Calculations on wurtzite BeO with Zn on 41.7% of the cation sites (stress-free, one quasi-random Be28Zn20O48 cell, uniform polarization reversal through the layered hexagonal structure) with r²SCAN+rVV10 yield a c-axis spontaneous polarization, half the polarization change on switching of 106.4 μC/cm², a mean anion displacement between the two polarization states, relative to the cations of 1.161 Å and an average dynamical charge per anion along the switching path of -1.98 e. Calculations on one Kr atom in glassy LaAlO3 (at one cell's bottleneck, in a ring of 2 Al, 2 La and 4 O atoms, centred 2.11 Å from the nearest atom of the undisturbed glass, closest contact Kr to O 2.54 Å) with r²SCAN+rVV10 (remark: a learned potential made the glass; bonds of the glass change; a lower path may be missing) yield a length of the jump through the saddle point of 2.9 Å, a maximum host-atom displacement between the endpoints of the migration step of 0.9 Å, an Em of that single hop from its higher-energy site (coarser settings) of 0.34 eV and a ΔE‡ for that one hop from the deeper to the shallower site (coarser settings) of 2.52 eV.